DFT results

Within r2SCAN, RhHgCd in I4/mmm is found to have a density of 10.98 g/cm³, an energy above competing phases of 114 meV/atom, a cohesive energy of 2.34 eV/atom and a states at Fermi level of 0.38 per eV per atom.
RbKSn2F6 in R3 was studied in LDA, where its density equals 4.38 g/cm³.